Calculated properties

Tb2Mn3CoSi4 (C222, orthorhombic) by PBEsol => mean Co–neighbor distance (4 nearest neighbors) 2.290 angstrom